Computed values

Ba2CuO2F2 (space group I4/mmm) | PBEsol | c33: 138.4 GPa | c44: 25.43 GPa | Poisson's ratio (Voigt–Reuss–Hill average): 0.311 | polycrystalline longitudinal sound velocity: 4.758 km s⁻¹ | isotropic aggregate VS: 2.490 km s⁻¹ | θD^el: 331.9 K
NaCaMgInBr6 (space group R3) | HSE03+SOC | c33: 29.49 GPa | c44: 10.58 GPa | Poisson's ratio (Voigt–Reuss–Hill average): 0.324 | polycrystalline longitudinal sound velocity: 3.135 km s⁻¹ | isotropic aggregate VS: 1.601 km s⁻¹ | θD^el: 169.3 K
YAg3P (space group P4mm) | PBEsol | c33: 127.7 GPa | c44: 30.79 GPa | isotropically averaged Drude plasma energy: 4.573 eV | in-plane Drude plasma frequency: 4.439 eV | ħω_p,c: 4.832 eV | (ρλ)_avg over directions: 16.09 10⁻¹⁶ Ω m²
TiHf2S4Se2 (space group P-3m1) | r2SCAN+rVV10 | c33: 38.07 GPa | c44: 11.24 GPa | Poisson's ratio (Voigt–Reuss–Hill average): 0.217
CaInO6I (space group P312) | B3LYP | c33: 101.4 GPa | c44: 36.31 GPa | Poisson's ratio (Voigt–Reuss–Hill average): 0.287 | polycrystalline longitudinal sound velocity: 5.535 km s⁻¹ | isotropic aggregate VS: 3.027 km s⁻¹ | θD^el: 416.5 K
CaNbO3 (space group R3c) | PBEsol | c33: 159.4 GPa | c44: 82.71 GPa | Poisson's ratio (Voigt–Reuss–Hill average): 0.330 | polycrystalline longitudinal sound velocity: 7.167 km s⁻¹ | isotropic aggregate VS: 3.615 km s⁻¹ | θD^el: 523.1 K
ZrRhAuZn (space group I-4m2) | PBEsol | c33: 268.0 GPa | c44: 58.25 GPa | in-plane Drude plasma frequency: 1.895 eV | (ρλ)_avg over directions: 57.51 10⁻¹⁶ Ω m² | ρλ perpendicular to the c-axis: 54.70 10⁻¹⁶ Ω m² | Poisson's ratio (Voigt–Reuss–Hill average): 0.384
Sc2Cd2C (space group R-3m) | PBEsol | c33: 124.5 GPa | c44: 28.24 GPa | isotropically averaged Drude plasma energy: 4.104 eV | in-plane Drude plasma frequency: 4.497 eV | ħω_p,c: 3.177 eV | (ρλ)_avg over directions: 14.73 10⁻¹⁶ Ω m²
Li2MgGeSe4 (space group I-4) | PBEsol | c33: 43.79 GPa | c44: 19.43 GPa | maximum zone-centre phonon frequency ω_max of the modelled cell: 360.9 1/cm | Poisson's ratio (Voigt–Reuss–Hill average): 0.336 | polycrystalline longitudinal sound velocity: 3.724 km s⁻¹ | isotropic aggregate VS: 1.850 km s⁻¹
Sr2PtPd3 (space group R-3m) | HSE06 | c33: 162.2 GPa | c44: 34.91 GPa | Poisson's ratio (Voigt–Reuss–Hill average): 0.320 | polycrystalline longitudinal sound velocity: 3.900 km s⁻¹ | isotropic aggregate VS: 2.005 km s⁻¹ | θD^el: 245.2 K
Ti3MoRh2 (space group P4/mmm) | PBEsol | c33: 340.3 GPa | c44: 52.44 GPa | isotropically averaged Drude plasma energy: 3.755 eV | in-plane Drude plasma frequency: 4.023 eV | ħω_p,c: 3.151 eV | (ρλ)_avg over directions: 12.80 10⁻¹⁶ Ω m²
La2CuAl3 (space group P3m1) | PBEsol | c33: 51.14 GPa | c44: 48.80 GPa | isotropically averaged Drude plasma energy: 2.875 eV | in-plane Drude plasma frequency: 3.102 eV | (ρλ)_avg over directions: 21.97 10⁻¹⁶ Ω m² | ρλ perpendicular to the c-axis: 18.95 10⁻¹⁶ Ω m²
YZrPt4Al2 (space group P-6m2) | PBEsol | c33: 236.7 GPa | c44: 57.60 GPa | Poisson's ratio (Voigt–Reuss–Hill average): 0.345 | polycrystalline longitudinal sound velocity: 4.454 km s⁻¹ | isotropic aggregate VS: 2.167 km s⁻¹ | θD^el: 278.8 K
Li2TeBr6 (space group P-31m) | rVV10 | c33: 25.47 GPa | c44: 5.17 GPa | maximum zone-centre phonon frequency ω_max of the modelled cell: 256.5 1/cm | Poisson's ratio (Voigt–Reuss–Hill average): 0.282
LaZnSi (space group P4/nmm) | PBEsol | c33: 92.78 GPa | c44: 24.11 GPa | isotropically averaged Drude plasma energy: 3.789 eV | in-plane Drude plasma frequency: 4.338 eV | ħω_p,c: 2.328 eV | (ρλ)_avg over directions: 13.66 10⁻¹⁶ Ω m²
ZrPt2S3Se3 (space group P3m1) | rVV10 | c33: 37.15 GPa | c44: 17.71 GPa | Poisson's ratio (Voigt–Reuss–Hill average): 0.244
V6C3N (space group R3) | PBEsol | c33: 453.3 GPa | c44: 144.0 GPa | Poisson's ratio (Voigt–Reuss–Hill average): 0.296 | polycrystalline longitudinal sound velocity: 8.811 km s⁻¹ | isotropic aggregate VS: 4.745 km s⁻¹ | θD^el: 735.1 K
LaPtGa3 (space group I4mm) | PBEsol | c33: 150.3 GPa | c44: 43.14 GPa | Poisson's ratio (Voigt–Reuss–Hill average): 0.329 | polycrystalline longitudinal sound velocity: 4.044 km s⁻¹ | isotropic aggregate VS: 2.040 km s⁻¹ | θD^el: 252.5 K
Rb2SBr4 (space group I4/mmm) | PBEsol | c33: 18.72 GPa | c44: 6.38 GPa | Poisson's ratio (Voigt–Reuss–Hill average): 0.254 | polycrystalline longitudinal sound velocity: 2.323 km s⁻¹ | isotropic aggregate VS: 1.333 km s⁻¹ | θD^el: 133.0 K
Ga3AlN2P2 (space group P3m1) | PBEsol | c33: 255.7 GPa | c44: 49.92 GPa | Poisson's ratio (Voigt–Reuss–Hill average): 0.292 | empirically predicted hardness HV: 8.112 GPa | polycrystalline longitudinal sound velocity: 6.461 km s⁻¹ | isotropic aggregate VS: 3.504 km s⁻¹
Ti3RePt2 (space group P4/mmm) | HSE06 | c33: 377.5 GPa | c44: 84.89 GPa | Poisson's ratio (Voigt–Reuss–Hill average): 0.349 | polycrystalline longitudinal sound velocity: 5.007 km s⁻¹ | isotropic aggregate VS: 2.411 km s⁻¹ | θD^el: 325.0 K
Ba2PdH4 (space group I4/mmm) | vdW-DF-cx | c33: 51.64 GPa | c44: 7.16 GPa | Poisson's ratio (Voigt–Reuss–Hill average): 0.319 | polycrystalline longitudinal sound velocity: 3.140 km s⁻¹ | isotropic aggregate VS: 1.619 km s⁻¹ | θD^el: 209.3 K
SrPdCu2 (space group R-3m) | PBEsol | c33: 91.39 GPa | c44: 12.13 GPa | isotropically averaged Drude plasma energy: 5.488 eV | in-plane Drude plasma frequency: 6.159 eV | ħω_p,c: 3.807 eV | (ρλ)_avg over directions: 12.50 10⁻¹⁶ Ω m²
Y2Sc2AlN5 (space group R3m) | CAM-B3LYP+SOC | c33: 447.9 GPa | c44: 128.6 GPa | Poisson's ratio (Voigt–Reuss–Hill average): 0.252 | polycrystalline longitudinal sound velocity: 8.541 km s⁻¹ | isotropic aggregate VS: 4.920 km s⁻¹ | θD^el: 710.1 K